Calculated properties

Crystal & System & Method & Remark & Segregation energy from a substitutional site in bulk Mo (negative if bound) [eV] \\
\hline
Au segregated at the Σ5 (310)[001] symmetric tilt grain boundary in bcc Mo & solute swapped for a Mo atom 2.1 Å from the plane of the boundary, one per 0.78 nm² of boundary area & DFT-r2SCAN & this method missed its lab check & -0.67 \\